hexagonal KBeSb (space group P63/mmc, no. 194)
functional: r2SCAN meta-GGA
volume per atom: 27.8 Å^3/atom

tetragonal Sc4CuPd3 (space group P4/mmm, no. 123)
functional: r2SCAN meta-GGA
volume per atom: 17.6 Å^3/atom

orthorhombic MgZrTiO5 (space group Cmc21, no. 36), under an applied pressure of 8 GPa
functional: r2SCAN meta-GGA
volume per atom: 11.9 Å^3/atom

orthorhombic MgB2O4 (space group Cccm, no. 66)
functional: B3LYP
volume per atom: 8.4 Å^3/atom